Computed values

marcasite FeS2 (Pnnm), -1% biaxial strain in the (001) plane
functional: PBEsol
remark: doubtful
hole mass (harmonic mean over directions): 0.840 m_e

MgCdSn2O6 (Pmn21), -0.75% biaxial strain in the (001) plane
functional: PBEsol
remark: doubtful
hole mass (harmonic mean over directions): 2.713 m_e

LiAgGa2S4 (I-42m), -1.2% biaxial strain in the (001) plane
functional: PBEsol+D3
remark: doubtful
hole mass (harmonic mean over directions): 0.826 m_e

Li7TaS6 (R3)
functional: LAK
hole mass (harmonic mean over directions): 0.529 m_e

HfSnSi2O8 (Immm)
functional: LAK
hole mass (harmonic mean over directions): 1.577 m_e

ZrTiO4 (Cmmm), +1% biaxial strain in the (001) plane, other dimensions held
functional: LDA
hole mass (harmonic mean over directions): 2.010 m_e

NaAlSiO4 (P63)
functional: mBJ
remark: doubtful
hole mass (harmonic mean over directions): 2.551 m_e

Mo$_{2}$SeS$_{3}$, sheet, uniaxially strained by -1.2% along a shortest lattice vector
functional: LDA
hole mass (harmonic mean over directions): 0.623 m_e

orthorhombic Hf$_{2}$SnBaO$_{6}$ (Amm2)
functional: PBEsol
remark: doubtful
hole mass (harmonic mean over directions): 3.175 m_e

quartz-type GaAsO$_{4}$, +3% equibiaxial strain in (11$\bar{2}$0)
functional: LDA
remark: doubtful
hole mass (harmonic mean over directions): 3.372 m_e

monoclinic Mo$_{4}$SSe$_{7}$ (Pm), +2.4% axial strain in the [100] direction
functional: PBE+D3(BJ)
hole mass (harmonic mean over directions): 0.839 m_e
energy relative to the unstrained cell: 5.684 meV/atom
uniaxial stress, positive in tension: 4.008 GPa

cubic Pt$_{3}$PdTi$_{4}$Ge$_{4}$ (P$\bar{4}$3m)
functional: GLLB-SC
hole mass (harmonic mean over directions): 0.669 m_e

trirutile-type Ta$_{2}$MgO$_{6}$, under 16 GPa pressure
functional: GLLB-SC
hole mass (harmonic mean over directions): 1.769 m_e

rutile GeO2 (P42/mnm), at 9 GPa
functional: r2SCAN
hole mass (harmonic mean over directions): 1.264 m_e

Hf2ZrTiO8 (P-42m), +1.2% biaxial strain in the (001) plane
functional: PW91
remark: doubtful
hole mass (harmonic mean over directions): 2.381 m_e

rhombohedral AlIn$_{4}$N$_{5}$ (R$\bar{3}$m)
functional: PBEsol
remark: doubtful
hole mass (harmonic mean over directions): 0.616 m_e